Calculations on RbMoTeO6 (space group P312) (-0.5% uniaxial strain along [0001]) with r2SCAN meta-GGA yield a length of lattice vector a of 5.332 Å, a c of 6.151 Å, a crystallographic density Dx of 4.441 g/cm³, a mean nearest-neighbour distance of 2.061 Å, a shortest center-to-vertex distance in the O coordination polyhedron of 1.948 Å and a distance from oxygen to the furthest atom in its first coordination sphere of 1.976 Å.
With r2SCAN meta-GGA, we obtain for hcp indium metal (space group P6_3/mmc) a length of lattice vector a of 3.406 Å, a c of 5.283 Å, a crystallographic density Dx of 7.185 g/cm³ and a mean nearest-neighbour distance of 3.293 Å. In the lab, In (distorted ccp, I4/mmm) shows a density of 7.31 g/cm³.
Calculations on monoclinic lanthanum scandium oxide (space group P2_1/m) with r2SCAN meta-GGA yield a length of lattice vector a of 6.135 Å, a b-axis lattice constant of 4.017 Å, a c of 6.730 Å, a crystallographic density Dx of 4.838 g/cm³, a mean nearest-neighbour distance of 2.091 Å and a lattice parameter β (conventional cell) of 106.4 degrees. In experiments on LaScO3 (perovskite, Pnma), the density is 5.786 g/cm³ (from unit-cell volume).
With HSE06+D3, we obtain for rhombohedral PtN2O2 (space group R-3m) a length of lattice vector a of 3.122 Å, a crystallographic density Dx of 6.148 g/cm³, a mean nearest-neighbour distance of 1.653 Å, a shortest center-to-vertex distance in the Pt coordination polyhedron of 2.020 Å and a distance from platinum to the furthest atom in its first coordination sphere of 2.020 Å.
With r2SCAN meta-GGA, we obtain for R-diniobium pentoxide a length of lattice vector a of 12.89 Å, a b-axis lattice constant of 3.824 Å, a c of 3.982 Å, a crystallographic density Dx of 4.496 g/cm³, a mean nearest-neighbour distance of 1.855 Å and a lattice parameter β (conventional cell) of 90.71 degrees. In experiments on Nb2O5 (phase not stated), the density is 4.55 g/cm³.
Calculations on AsTeS2 (space group P1) with rVV10 yield a length of lattice vector a of 4.529 Å, a b-axis lattice constant of 5.993 Å, a c of 8.702 Å, a crystallographic density Dx of 3.884 g/cm³ and a mean nearest-neighbour distance of 2.360 Å.
Calculations on rhombohedral Ti2Ge5C7 (space group R3m) (-2.4% (0001) biaxial strain) with r2SCAN meta-GGA yield a length of lattice vector a of 3.182 Å, a c of 56.75 Å, a crystallographic density Dx of 5.436 g/cm³, a mean nearest-neighbour distance of 1.962 Å, a shortest center-to-vertex distance in the C coordination polyhedron of 1.951 Å and a distance from carbon to the furthest atom in its first coordination sphere of 2.070 Å.
With HSE06 hybrid DFT, we obtain for In2Ti2O7 (space group C2/m) (-1% biaxial strain in the (001) plane) a length of lattice vector a of 6.402 Å, a b-axis lattice constant of 8.982 Å, a c of 5.251 Å, a crystallographic density Dx of 4.889 g/cm³, a mean nearest-neighbour distance of 1.873 Å and a shortest center-to-vertex distance in the O coordination polyhedron of 1.784 Å.
Calculations on tetragonal lanthanum oxide bromide (space group P4/nmm) with r2SCAN meta-GGA yield a length of lattice vector a of 4.141 Å, a c of 7.653 Å, a crystallographic density Dx of 5.941 g/cm³, a mean nearest-neighbour distance of 2.698 Å, a shortest center-to-vertex distance in the O coordination polyhedron of 2.394 Å and a distance from oxygen to the furthest atom in its first coordination sphere of 2.394 Å. As measured, it has a = 4.145, c = 7.359 Å (PbFCl type) and a density of 6.11 g/cm³ (PbFCl type, X-ray density from lattice constants, X-ray diffraction).
With DFT (PBEsol), we obtain for monoclinic intermetallic Lu2TiCo3 (space group P2/m) a length of lattice vector a of 4.431 Å, a b-axis lattice constant of 3.082 Å, a c of 7.032 Å, a crystallographic density Dx of 10.47 g/cm³, a mean nearest-neighbour distance of 2.585 Å and an average distance from Lu to its 14 nearest neighbors of 2.922 Å.
With HSE06 hybrid DFT, we obtain for YAgS2 (space group P-421m) a length of lattice vector a of 6.546 Å, a c of 4.093 Å, a crystallographic density Dx of 4.940 g/cm³, a mean nearest-neighbour distance of 2.635 Å and an average distance from Y to its 6 nearest neighbors of 2.767 Å.
With rVV10, we obtain for trigonal HgSbP (space group P3m1) a length of lattice vector a of 3.801 Å, a c of 7.057 Å, a crystallographic density Dx of 6.645 g/cm³ and a mean nearest-neighbour distance of 2.890 Å.
Calculations on cubic barium aluminum tantalate (space group Fm-3m) with r2SCAN meta-GGA yield a length of lattice vector a of 7.974 Å, a crystallographic density Dx of 7.580 g/cm³, a mean nearest-neighbour distance of 2.149 Å, a shortest center-to-vertex distance in the Ba coordination polyhedron of 2.819 Å and a distance from barium to the furthest atom in its first coordination sphere of 2.819 Å.
With r2SCAN meta-GGA, we obtain for zinc-blende Sn0.5Ge0.5 a length of lattice vector a of 6.129 Å, a crystallographic density Dx of 5.520 g/cm³, a mean nearest-neighbour distance of 2.654 Å and an average distance from Sn to its 4 nearest neighbors of 2.654 Å.
Calculations on rhombohedral indium telluride (In3Te4) (space group R-3m) (+0.5% (0001) biaxial strain) with rVV10 yield a length of lattice vector a of 4.407 Å, a c of 40.59 Å, a crystallographic density Dx of 6.238 g/cm³, a mean nearest-neighbour distance of 3.015 Å, a shortest center-to-vertex distance in the Te coordination polyhedron of 2.946 Å and a distance from tellurium to the furthest atom in its first coordination sphere of 3.284 Å. In the lab, unstrained In3Te4 (hR7, R-3m) shows a = 4.27, c = 40.9 Å.
Calculations on trigonal indium tin antimonide (InSnSb) (space group P3m1) (under uniaxial strain of +0.75% in the [0001] direction) with r2SCAN meta-GGA yield a length of lattice vector a of 4.326 Å, a c of 5.484 Å, a crystallographic density Dx of 6.638 g/cm³, a mean nearest-neighbour distance of 3.023 Å, a shortest center-to-vertex distance in the Sn coordination polyhedron of 2.977 Å and a distance from tin to the furthest atom in its first coordination sphere of 3.201 Å.